DFT results

Formula & Symmetry & System & Method & Remark & Result \\
\hline
Ti5AlSn2 & I4/mcm & (100) surface, 10.5 Å film & LDA & - & density of electronic states g(E) within roughly 0.2 eV on either side of the Fermi level 1.455 states/eV per atom \\
Ta8Pt & Fmmm & Zr substituting for Ta (next to 8 Ta), 1 in 32 & HSE12s & - & density of electronic states g(E) within roughly 0.4 eV on either side of the Fermi level 0.748 states/eV per atom \\
CsK2OsO4 & I-4m2 & - & r²SCAN+rVV10 & - & density of electronic states g(E) within roughly 0.2 eV on either side of the Fermi level 0.670 states/eV per atom; spin polarization around the Fermi energy 100 %; maximum atom-resolved spin moment 0.467 μ_B \\
YbCeSe3 & Cmcm & (110) surface, 11.4 Å film & PBEsol & - & computed bandgap 0.0 eV \\
V$_5$Co$_8$ (10$\bar{1}$1) surface & R$\bar{3}$m & 3.9 Å thick layer & r²SCAN & doubtful & surface energy 2.7 J/m2 \\
BaPdP (11$\bar{2}$0) surface & P$\bar{6}$m2 & 4.2 Å thick layer & PBEsol & doubtful & density of electronic states g(E) within roughly 0.2 eV on either side of the Fermi level 1.078 states/eV per atom \\
AuAsTe & Cm & - & PBEsol & - & mean atomic volume 23 Å^3/atom \\
La2Pd3AgP4 & C222 & Au substituting for Pd (4-fold site), 1 in 9 & vdW-DF2 & - & density of electronic states g(E) within roughly 0.4 eV on either side of the Fermi level 0.412 states/eV per atom \\
anti-K2NiF4-type K$_4$OBr$_2$ & - & - & r²SCAN+D4 & - & ΔH$_f$ -1.7 eV/atom \\
Ni$_3$Sn (100) surface & I4/mmm & 3.8 Å thick layer & r²SCAN+rVV10 & doubtful: the average over energy may be far from the value at the Fermi level itself, and can even change the other way & density of electronic states g(E) within roughly 0.2 eV on either side of the Fermi level 1.370 states/eV per atom \\
LaScGa$_2$ (110) surface & Fm$\bar{3}$m & 10.0 Å thick layer & PET-OMat-S (machine-learned potential) & - & surface energy 0.9 J/m2 \\
Mo$_{12}$PtSi$_3$ & Pmmm & neutral Mo monovacancy (VMo) (site 3 of 5), 32-atom supercell, referenced to the pure elements & r²SCAN & - & defect formation enthalpy ΔH$_f$ 2.8 eV \\
Ta$_2$Nb & I4/mmm & neutral Ta monovacancy (VTa), 27-atom supercell, Nb-rich conditions & HSE06 & doubtful: it includes the strain energy of another functional's geometry & defect formation enthalpy ΔH$_f$ 3.2 eV \\
Ag$_3$Cu$_7$ (101) surface & P4/mmm & 8.4 Å thick layer & r²SCAN & - & WF 4.3 eV \\
Ag$_2$TeI$_6$ & P$\bar{3}$1m & 2D form, 2-layer slab & HSE06+D3 & - & computed bandgap 2.3 eV \\
NaBaHgBi & F-43m & - & HSE06 & - & mean atomic volume 34 Å^3/atom \\